{"formula": "trigonal Zr3TiSb2As2", "sg": "P-3m1", "case": "P3m1 site ordering, fraction of unlike pairs = 5%", "xc": "BLYP", "remark": "doubtful: it includes the strain energy of another functional's geometry", "energy relative to the P3m1 order with 20% unlike pairs [meV/atom]": 2.225}
{"formula": "trigonal WTiSi2C4", "sg": "P3m1", "case": "P3m1 site ordering, fraction of unlike pairs = 10%", "xc": "rSCAN", "remark": "doubtful: it includes the strain energy of another functional's geometry", "energy relative to the P3m1 order with 20% unlike pairs [meV/atom]": 5.403}
{"formula": "HfWSi2C4", "sg": "P3m1", "case": "P3m1 order with 40% unlike pairs", "xc": "LAK", "remark": "doubtful: it includes the strain energy of another functional's geometry", "energy relative to the P3m1 order with 20% unlike pairs [meV/atom]": 76.39}
{"formula": "Ta2TiSi2C5", "sg": "P3m1", "case": "P3m1 order with 10% unlike pairs", "xc": "PET-OMAD-S (machine-learned potential)", "energy relative to the P3m1 order with 20% unlike pairs [meV/atom]": 21.33}